We ran r2SCAN+SOC on cubic WAl3 [Pm-3m] and found that its average DOS within approximately ±0.2 eV of the Fermi level is 0.741 states/eV per atom and its Fermi-surface average of vF is 3.845 10⁵ m/s.

We ran DFT-PBEsol on tetragonal Co2HfSi2 [I4/mmm] ((110) biaxial strain, ε = -2%) and found that its lowest zone-center optical phonon frequency (negative if imaginary) is 138.8 1/cm.

We ran r2SCAN+rVV10+SOC on tetragonal LaPtSb [I4_1md] and found that its average DOS within approximately ±0.2 eV of the Fermi level is 0.484 states/eV per atom.

When Mg2NiCu [Fm-3m] is calculated with DFT (r2SCAN), the lowest zone-center optical phonon frequency (negative if imaginary) is 119.3 1/cm, the electron-phonon coupling constant λ is 0.224 and the electron mean free path (EMFP) at 300 K is 17.38 nm.

We ran r2SCAN+D3(BJ) on monoclinic La2SeSAt2 [Cm] and found that its calculated band gap Eg is 2.54 eV.

We ran DFT-PBEsol on tetragonal CdZnGeSe4 [I-4] (uniaxial [100] strain of -1.2%) and found that its calculated band gap Eg is 0.80 eV.

When tetragonal FeNi2ZnN [P4/mmm] is calculated with hybrid DFT (HSE06) (remark: doubtful: the cells may be in different spin or electronic states, so their differences needn't come from the stated change), the highest spin magnetic moment among all atomic sites is 2.870 Bohr magnetons.

We ran vdW-DF-cx on monoclinic TlCdFBr2 [P2_1/m] and found that its me* is 0.53 m₀.

When hexagonal ZrSe [P6_3/mmc] is calculated with OFR2, the average DOS within approximately ±0.2 eV of the Fermi level is 0.383 states/eV per atom, the Drude ħω_p (rms average over x, y and z) is 3.267 eV, the basal-plane Drude plasma energy ħω_p is 3.223 eV, the intraband plasma energy for polarisation parallel to the c axis is 3.354 eV, the product of resistivity and electron mean free path, averaged over directions is 24.69 10⁻¹⁶ Ω m² and the basal-plane resistivity scaling figure of merit (ρ0λ) is 25.71 10⁻¹⁶ Ω m².

When tetragonal Ta4Nb3 [I4/mmm] is calculated with DFT (r2SCAN), the length of lattice vector a is 3.307 Å, the cell length c is 23.10 Å, the D_calc is 13.18 g/cm3 and the ⟨dNN⟩ is 2.859 Å.

We ran DFT (r2SCAN) on SnPb3S3Se [R3m] (remark: without LO-TO splitting) and found that its highest Γ-point phonon frequency is 231 1/cm.

When trigonal TlMgScCl6 [P312] is calculated with vdW-DF2 (remark: without LO-TO splitting), the highest Γ-point phonon frequency is 309 1/cm.